compound	space group	system	functional	remark	result
(11-20)-oriented NiSnBi surface	No. 166	8.5 Å thick	HSE12s	-	work function Φ 4.5 eV
(10-10)-oriented MAX-phase Mo<sub>2</sub>GaC surface	-	10.5 Å thick	HISS	-	average DOS within approximately ±0.2 eV of the Fermi level 0.457 states/eV per atom
Sn7Ge9	P3m1	neutral Ge vacancy (site 2 of 9), 48-atom cell	LDA	doubtful	M<sub>tot</sub> per cell 0.000 μB
GaAl<sub>5</sub>	No. 187	Sn<sub>Ga</sub>, 1 out of 4	MS-B86bl	doubtful: it includes the strain energy of another functional's geometry	substitution energy E<sub>sub</sub> 0.6 eV